First-principles data

P absorbed interstitially just under the (100) surface of Ir, 1.7 P atoms/nm², most stable site 2.15 to 4.3 Å deep by r²SCAN+rVV10 on rescaled rev-vdW-DF2 geometries (remark: the same calculation in rev-vdW-DF2 missed its lab check on pure metals; the real surface reconstructs, unlike this one; a host atom moved far off its site; reference state: not fully relaxed) → energy relative to adsorbed P 4.74 eV